{"formula": "Ta4CuNi2", "sg": "Cmmm", "xc": "DFT (PBEsol)", "density of states within about 0.4 eV of the Fermi energy [states/eV per atom]": 0.922, "shear modulus (VRH average) [GPa]": 114.1, "Young's modulus (Voigt–Reuss–Hill average) [GPa]": 292.0, "highest Γ-point phonon frequency of the simulation cell [cm⁻¹]": 326.9, "ΔE_mix vs. P6/mmm Ta₄Cu₃ and P6/mmm Ta₄Ni₃ [meV atom⁻¹]": 14.03, "Poisson's ratio (Hill)": 0.280}
{"formula": "TiSi₂C₃", "sg": "P3m1", "xc": "r2SCAN meta-GGA", "remark": "without LO-TO splitting", "maximum zone-center phonon frequency (no LO-TO splitting) [cm⁻¹]": 834}
{"formula": "Sr₂LaRuO₆", "sg": "R-3", "xc": "HSE06 hybrid DFT", "remark": "not the ground state", "formation enthalpy [eV atom⁻¹]": -2.44}
{"formula": "Al₂Ga₂Sb₃P", "sg": "Cmm2", "xc": "DFT (PBEsol)", "shear modulus (VRH average) [GPa]": 33.07, "Young's modulus (Voigt–Reuss–Hill average) [GPa]": 83.51, "highest Γ-point phonon frequency of the simulation cell [cm⁻¹]": 372.4, "ΔE_mix vs. P-43m Ga₄Sb₃P and P-43m Al₄Sb₃P [meV atom⁻¹]": 3.622, "Poisson's ratio (Hill)": 0.263, "Vickers hardness predicted by an empirical model [GPa]": 4.994}
{"formula": "ScInN₂", "sg": "R3m", "xc": "DFT-LDA", "conduction-band effective mass [m_0]": 0.22}
{"formula": "NaLi3B2F10", "sg": "C2/m", "xc": "GW (G0W0 from HSE06)", "calculated band gap [eV]": 12.58}
{"formula": "SrCu₂Ga", "sg": "R-3m", "xc": "N12", "formation enthalpy [eV atom⁻¹]": -0.19}
{"formula": "SrPdGe₃", "sg": "I4mm", "xc": "r2SCAN meta-GGA", "formation enthalpy [eV atom⁻¹]": -0.56}